Calculated properties

Compound	Method	Remark	Distance to the nearest F atom (at the easiest hop's saddle) [Å]	Height above the clean surface's outermost atom (at the easiest hop's saddle) [Å]	Magnitude of its Hirshfeld spin moment (at the easiest hop's saddle) [μB]
a single Ag adatom on Si(111), with one F on each top Si atom	r2SCAN+rVV10	may depend on the cell and k-mesh; an idealized termination	2.49	0.39	0.00